Calculated properties

When the lanthanum yttrium gold silicide LaYAuSi₃ in Fmmm, orthorhombic is calculated with r2SCAN meta-GGA, the resistivity times mean free path along worst axis is 40.9 ×10⁻¹⁶ Ω m².
We ran r2SCAN meta-GGA on MgNiIr2B in P4/mmm and found that its resistivity times mean free path along worst axis is 20.8 ×10⁻¹⁶ Ω m² and its spin polarisation of current is -48 %.
When the copper gallium telluride Cu₄GaTe₅ in R3m, rhombohedral is calculated with r2SCAN+rVV10, the resistivity times mean free path along worst axis is 56.8 ×10⁻¹⁶ Ω m².
We ran r2SCAN meta-GGA on the Sr-Ni-Sn compound SrNi₃Sn₂ in P6₃/mmc, hexagonal and found that its resistivity times mean free path along worst axis is 84.1 ×10⁻¹⁶ Ω m².
When the Ti-Mn-Pt compound Ti₂MnPt₃ in P4/mmm, tetragonal is calculated with r2SCAN meta-GGA, the resistivity times mean free path along worst axis is 22.8 ×10⁻¹⁶ Ω m² and the spin polarisation of current is 11 %.
We ran r2SCAN meta-GGA on Sc5Ir4Cu in P4/mmm and found that its resistivity times mean free path along worst axis is 19.8 ×10⁻¹⁶ Ω m².
We ran r2SCAN meta-GGA on the Ti-Ni-Rh compound Ti₃Ni₃Rh in P6₃/m, hexagonal and found that its resistivity times mean free path along worst axis is 27.7 ×10⁻¹⁶ Ω m².
We ran r2SCAN+rVV10 on Y₄SiBiSe₂ in P2/m, monoclinic and found that its resistivity times mean free path along worst axis is 29.7 ×10⁻¹⁶ Ω m².
When the Sr-Pd-Au-In compound SrPd₃AuIn in P6̄m2, hexagonal is calculated with r2SCAN meta-GGA, the resistivity times mean free path along worst axis is 27.6 ×10⁻¹⁶ Ω m².
When the Fe-Ir-Ga compound Fe₄Ir₅Ga in P4/mmm, tetragonal is calculated with r2SCAN meta-GGA, the resistivity times mean free path along worst axis is 158 ×10⁻¹⁶ Ω m².
We ran r2SCAN meta-GGA on Cu15InAl4 in P4/mmm and found that its resistivity times mean free path along worst axis is 9.90 ×10⁻¹⁶ Ω m².
We ran r2SCAN meta-GGA on La2YMg in P4mm and found that its resistivity times mean free path along worst axis is 68.8 ×10⁻¹⁶ Ω m².
We ran r2SCAN+rVV10 on the magnesium zirconium antimonide MgZrSb₂ in P3̄m1, trigonal and found that its resistivity times mean free path along worst axis is 55.8 ×10⁻¹⁶ Ω m².
We ran r2SCAN meta-GGA on the Ca-Cd compound CaCd₂ in Imma, orthorhombic and found that its resistivity times mean free path along worst axis is 16.2 ×10⁻¹⁶ Ω m².
When the Mg-Cu compound Mg₁₅Cu in P6̄m2, hexagonal is calculated with r2SCAN meta-GGA, the resistivity times mean free path along worst axis is 14.1 ×10⁻¹⁶ Ω m².
When the yttrium platinum zinc germanide Y₂Pt₃ZnGe₄ in P4̄m2, tetragonal is calculated with r2SCAN meta-GGA, the resistivity times mean free path along worst axis is 20.4 ×10⁻¹⁶ Ω m².
When the rhodium palladium boride RhPd₃B₂ in Pm, monoclinic is calculated with r2SCAN meta-GGA, the resistivity times mean free path along worst axis is 27.9 ×10⁻¹⁶ Ω m².
We ran r2SCAN+rVV10 on the Sr-Pd-Bi compound SrPdBi in Pnma, orthorhombic and found that its resistivity times mean free path along worst axis is 33.7 ×10⁻¹⁶ Ω m².
When Pd₃NiTiZr₂As₄ in Pm, monoclinic is calculated with r2SCAN meta-GGA, the resistivity times mean free path along worst axis is 161 ×10⁻¹⁶ Ω m².
When the Ba-Pd-Pt compound BaPd₃Pt₂ in P6/mmm, hexagonal is calculated with r2SCAN meta-GGA, the resistivity times mean free path along worst axis is 19.5 ×10⁻¹⁶ Ω m².
We ran r2SCAN meta-GGA on the Sc-Ni-Pd compound Sc₆NiPd₅ in Immm, orthorhombic and found that its resistivity times mean free path along worst axis is 9.70 ×10⁻¹⁶ Ω m².
We ran r2SCAN meta-GGA on the La-Ru-Pt compound La₃RuPt₂ in P4/mmm, tetragonal and found that its resistivity times mean free path along worst axis is 20.7 ×10⁻¹⁶ Ω m².
When Nb2VSe6 in P-1 is calculated with r2SCAN+rVV10, the resistivity times mean free path along worst axis is 700 ×10⁻¹⁶ Ω m².
When the Hf-Ni-Cu compound Hf₂NiCu₃ in P4mm, tetragonal is calculated with r2SCAN meta-GGA, the resistivity times mean free path along worst axis is 64.6 ×10⁻¹⁶ Ω m² and the spin polarisation of current is -22 %.